First-principles data

RbSrCl2Br (P4/mbm), (101) surface, 9.4 Å film | LAK | conduction band minimum below the vacuum level: 2.33 eV
double perovskite LiLa₂NbO₆(010) surface, 11.5 Å thin film | PBEsol | conduction band minimum below the vacuum level: 2.56 eV
CoCrS₂Br₂ (P2₁/m), atomically thin sheet, 1 monolayer | vdW-DF | conduction band minimum below the vacuum level: 5.55 eV
AuAlS₂(010) surface (P2/c), 3.5 Å thin film | mTASK | conduction band minimum below the vacuum level: 2.61 eV
ZnInNO(100) surface (Pca2₁), 8.8 Å thin film | r2SCAN+D3(BJ)-ATM | conduction band minimum below the vacuum level: 4.76 eV
Hg₃SSe₂(100) surface (Cmc2₁), 19.2 Å thin film | HLE17 | conduction band minimum below the vacuum level: 6.19 eV
ThTlTe₂Br(010) surface (P2₁/m), 6.7 Å thin film | PBEsol | conduction band minimum below the vacuum level: 4.12 eV
InSbTe₃ (Pnma), atomically thin sheet, 2-layer stack | HISS | conduction band minimum below the vacuum level: 4.31 eV
CoPTe(010) surface (Pca2₁), 11.6 Å thin film | LAK | conduction band minimum below the vacuum level: 4.39 eV
CsAcSSe(112̄0) surface (R3m), 8.9 Å thin film | sX-LDA | conduction band minimum below the vacuum level: 1.96 eV
ZnGaNO(010) surface (Pmc2₁), 11.2 Å thin film | LAK | conduction band minimum below the vacuum level: 4.40 eV
InAlP2 (I-42d), (110) surface, 8.0 Å film | PBEsol | conduction band minimum below the vacuum level: 4.15 eV
Hg3Zn2Se2Te3 (Cm), (010) surface, 6.5 Å film | r2SCAN | conduction band minimum below the vacuum level: 4.00 eV
scandium(III) telluride (Sc₂Te₃) (R3̄c), (101̄1) face, 8.9 Å thin film | HISS | conduction band minimum below the vacuum level: 4.08 eV
cesium tetrachloroaluminate (CsAlCl₄) (Pnma), (100) face, 5.8 Å thin film | r2SCAN | conduction band minimum below the vacuum level: 1.45 eV
BeCu₂Br₄(100) surface (I4̄2m), 11.2 Å thin film | HSE06 | conduction band minimum below the vacuum level: 2.98 eV